First-principles data

rSCAN gives monoclinic Mg2AgZn2Hg (C2/m) (remark: doubtful: it includes the strain energy of another functional's geometry) a formation energy referenced to the R-3m phases of Mg2AgZn3 and Mg2AgHg3 of -2.777 meV per atom.
PET-MAD-S 1.6 (machine-learned potential) gives Mg2AgZnHg2 (C2/m) (remark: doubtful: the cell and its end members may not have kept one structure) a formation energy referenced to the R-3m phases of Mg2AgZn3 and Mg2AgHg3 of -9.459 meV per atom.